crystal & symmetry & system & lab value & functional & remark & result \\
\hline
ErOsGa3 & Pm-3m & - & - & r2SCAN & - & hyperbolic window width ΔE 0.00 eV; C* value in CIELAB colour space 2; L* 76; a* value -1; CIELAB yellow-blue coordinate b* -2; lowest of the three principal plasma energies 3.62 eV \\
CaCd2Te3 & No. 9 & - & - & HSE06 & - & theoretical VBM–CBM gap 2.30 eV \\
ordered GeTe0.875S0.125 & No. 160 & - & - & Boltzmann equation in r2SCAN+rVV10 & - & κL anisotropy (max/min) at 300 K from the r²SCAN phonon BTE 1.56; κ_lat along the lowest-conductivity axis (T = 300 K, BTE, r²SCAN) 1.37 W/mK; r2SCAN BTE mode-averaged phonon linewidth normalized by frequency at 300 K 2.02 %; r²SCAN+rVV10 κl,avg at T = 300 K 1.88 W/mK \\
InGaBi2 & I-42d & - & - & r2SCAN+rVV10 & - & volume 34.5 Å^3/atom \\
NaCl-type dysprosium monoselenide & - & - & - & r2SCAN, from the optical spectrum & - & free-carrier plasma frequency ωp 6.68 eV \\
Sc2Si3 & No. 43 & - & - & r2SCAN & - & volumetric mass density 3.51 g cm⁻³; decomposition energy ΔEd (compound minus competing phases) 89 meV per atom; crystal binding energy relative to isolated atoms 5.01 eV per atom; D(EF) 0.33 per eV per atom \\
ZnSiAsP & No. 24 & - & - & Boltzmann equation in r2SCAN+rVV10 & - & fractional contribution of intermode tunnelling to κph at T = 300 K from the phonon Boltzmann equation in r2SCAN 0.39 %; κL anisotropy (max/min) at 300 K from the r²SCAN phonon BTE 1.09; κ_lat along the lowest-conductivity axis (T = 300 K, BTE, r²SCAN) 19.70 W/mK; r2SCAN BTE mode-averaged phonon linewidth normalized by frequency at 300 K 0.71 %; r²SCAN+rVV10 κl,avg at T = 300 K 20.63 W/mK \\
zircon-type erbium orthovanadate & - & - & - & r2SCAN & - & shear modulus 57 GPa; tensile modulus 153 GPa \\
NaLuO2 & No. 166 & - & - & r2SCAN & - & bulk modulus B0 98 GPa \\
MgCd2Se3 & No. 44 & - & - & r2SCAN+rVV10 & - & r2SCAN Boltzmann-transport lattice thermal conductivity κl along the best-conducting direction at 300 K 5.61 W/mK \\
Mo3S3Br & R-3 & - & band gap 0 eV (PbMo6S8 type, a metal, no gap) & r2SCAN & - & theoretical VBM–CBM gap 0.00 eV \\
HfTiInN & No. 186 & non-spin-polarized & - & r2SCAN & - & volumetric mass density 9.49 g cm⁻³; crystal binding energy relative to isolated atoms 5.71 eV per atom; D(EF) 0.424 per eV per atom \\
ScAlCO & No. 166 & temperature: 900, bands: hse06, carriers: electrons, doping: 19 & - & strained cells' stresses (r2SCAN) & - & longitudinal elastic stiffness given to AMSET 358 GPa \\
Nb3Au2 & No. 139 & - & - & G0W0 from r2SCAN & - & G0W0 electron lifetime at 2 eV 6.7 fs; inelastic mean free path of electrons at 2 eV from one-shot GW 1.9 nm; inelastic mean free path of electrons at 5 eV from one-shot GW 0.78 nm; G0W0 hole lifetime at 2 eV 4.9 fs; G0W0 hole inelastic mean free path at 2 eV 1.6 nm \\
Ruddlesden–Popper Na2Gd2Ti3O10 & - & - & - & r2SCAN+U, with HSE06's ε∞ & - & ω_max(Γ) with LO–TO splitting 910 1/cm; greatest of the three principal refractive indices 2.11 \\
Ga4SnO8 & No. 12 & - & - & r2SCANh & without LO-TO splitting & ω_max(Γ) 794 1/cm \\
ZnInAsTe & R3m & temperature: 300, mass of: Te, mass: 79.0 & - & Boltzmann equation in r2SCAN+rVV10, with Te's mass set to 79 & - & wave-like tunneling fraction of the lattice thermal conductivity at 300 K from the Boltzmann transport equation in r2SCAN with the mass of one element altered 0.56 %; Γ_4ph/Γ_total of heat-carrying phonons at 300 K (r2SCAN, BTE, mass of one element changed) 15.0 %; phonon MFP at 50% κL accumulation at 300 K from the r2SCAN BTE with the atomic mass of one element modified 189.0 nm; r2SCAN phonon thermal conductivity in the a direction at 300 K from Boltzmann transport theory with one element's mass artificially altered 14.12 W/mK; r2SCAN lattice thermal conductivity κ_lat in the b direction at 300 K from the Boltzmann transport equation with one element's mass altered 14.12 W/mK; κL along c at 300 K (r2SCAN BTE, mass of one atomic species changed) 11.26 W/mK \\
Ca4Bi2O & No. 139 & - & - & DD-RSH-CAM with spin-orbit coupling & - & theoretical VBM–CBM gap 1.01 eV \\
HfPd2Cd & No. 225 & - & - & r2SCAN & - & volume 17.2 Å^3/atom \\
Y5Ru2O12 & No. 12 & - & - & r2SCAN & - & total magnetic moment per atom 0.00 μB/atom \\
CeIrAl4Si2 (102) & No. 123 & - & - & r2SCAN & - & surface energy per unit area 1.12 J/m² \\
Sc2ZrCd & No. 123 & - & - & r2SCAN & - & shear modulus 39 GPa; tensile modulus 99 GPa \\
ordered Mg0.5Hg0.25Cd0.25Se & No. 121 & - & - & r2SCAN+rVV10 & - & volume 27.3 Å^3/atom \\
Ag2In2GeS6 & No. 9 & - & - & r2SCAN+rVV10 & - & r2SCAN Boltzmann-transport lattice thermal conductivity κl along the best-conducting direction at 300 K 0.79 W/mK \\
MgBeSn2P4 (101) & No. 82 & - & - & r2SCAN & may be polar & surface energy per unit area 1.03 J/m² \\
Y3Rh2Si3 & Cmcm & - & - & r2SCAN & - & total magnetic moment per atom 0.00 μB/atom \\
MgCd3S4 & Pmn21 & - & - & HSE06 with spin-orbit coupling & - & minimum direct gap minus fundamental gap from HSE06 with spin-orbit coupling 0.00 eV; spin–orbit lowering of the HSE06 gap Eg 0.02 eV \\
Fe3PaO8 & No. 65 & - & - & r2SCAN+U & - & volume 11.5 Å^3/atom \\
NaAu3O4 & No. 14 & - & - & HSE06 & - & theoretical Eg^dir 1.69 eV \\
K4MgCl6 & No. 229 & - & - & HSE06 & - & theoretical Eg^dir 6.31 eV \\
SnGe2As3 & No. 12 & - & - & r2SCAN+rVV10 & - & shear modulus 22 GPa; tensile modulus 54 GPa \\
Ti2CAs & No. 194 & - & - & r2SCAN & - & volume 13.3 Å^3/atom \\